First-principles data

| Formula | Space group | System | Functional | Result |
|---|---|---|---|---|
| MnSbO₄ | P2₁/c | - | r2SCAN+U | highest magnetic moment on any atom 3.38 Bohr magnetons; saturation magnetic polarisation J_s 0.00 T; magnetic energy difference ΔE = E_other − E_FM (lowest-energy other order) -2.3 meV per magnetic atom |
| GdRh₂GeSi | I4mm | - | DFT-PBEsol | Hubbard-I promotion energy of an f electron into empty conduction states 7.8 eV |
| Gd₂Ta₂C₃ | R3̄m | - | r2SCAN+rVV10 | formation energy -0.56 eV/atom |
| AgHg₂AuO₄ | P1̄ | - | vdW-DF3-opt2 | density ρ 10.28 g/cm3; energy relative to the most stable decomposition products 30 meV per atom |
| Cs₂NaAcI₆ | P2₁/c | - | r2SCAN+rVV10 | formation energy -1.74 eV/atom |
| Mn₃FePt₅Ga | P4/nmm | - | DFT-r2SCAN | formation energy -0.66 eV/atom |
| YZnGe | P6₃/mmc | - | DFT-r2SCAN | modulus of rigidity (G) 62 GPa; tensile modulus 149 GPa |
| CuCrTe2 | Fd-3m | - | DFT-r2SCAN | density ρ 7.04 g/cm3; energy relative to the most stable decomposition products 181 meV per atom; cohesive energy 3.15 eV/atom; D(E_F) 0.37 per eV per atom |
| PuPdAs | P63/mmc | - | DFT-r2SCAN | magnetic moment per atom 0.00 Bohr magnetons per atom |
| W₂IrB₂ | Pnnm | - | DFT-r2SCAN | K_0 354 GPa |
| Fe₃VO₆ | R3 | start: HSE06 | G₀W₀@HSE06 | G₀W₀(HSE06) fundamental gap 2.22 eV; smallest same-spin direct gap from G0W0 on top of HSE06 2.30 eV; spin splitting of the conduction band edge (HSE06+G0W0) 0.46 eV; valence band edge spin splitting (HSE06+G0W0) 1.68 eV |
| Li4Ni3Fe4O11 | Imm2 | - | r2SCAN+U | formation energy -1.69 eV/atom |
| CsMnI3 | P63/mmc | - | r2SCAN+U+rVV10 | net magnetic moment per magnetic atom with unconstrained spin directions 0.00 Bohr magnetons |
| BaMnSi | P4/nmm | (001) surface | DFT-r2SCAN | specific surface energy 0.18 J m-2 |
| Ba2HfSnO6 | Fm-3m | - | DFT-HSE06 | formation energy -2.87 eV/atom |
| BaHfF6 | Fm-3m | - | DFT-HSE06 | calculated VBM–CBM gap 9.10 eV |
| Ba2SnOS3 | Ama2 | - | r2SCAN+rVV10 | calculated smallest direct gap 3.18 eV |
| Mn₂Ag₁₅O₃ | P3̄m1 | - | DFT-r2SCAN | cell volume per atom 15.7 A^3/atom |
| MnFe2Si2 | P4/m | - | DFT-PBE | highest magnetic moment on any atom 2.22 Bohr magnetons; saturation magnetic polarisation J_s 0.00 T; magnitude of the spin polarization at the Fermi level 0.0 %; magnetic energy difference ΔE = E_other − E_FM (lowest-energy other order) -67 meV per magnetic atom |
| Li3Fe2O5 | Cc | - | r2SCAN+U | cell volume per atom 10.1 A^3/atom |
| AcRu₂Ge₂ | I4/mmm | - | DFT-r2SCAN | density ρ 9.64 g/cm3; energy relative to the most stable decomposition products -177 meV per atom; cohesive energy 5.47 eV/atom; D(E_F) 0.32 per eV per atom |
| MnThI₆ | R3̄ | - | r2SCAN+U | cell volume per atom 49.0 A^3/atom |
| RuBrCl₇ | C2 | - | r2SCAN+rVV10 | cell volume per atom 25.9 A^3/atom |
| stannite-type Cu₂ZnGeTe₄ | - | - | DFT-HSE06 | calculated smallest direct gap 0.50 eV |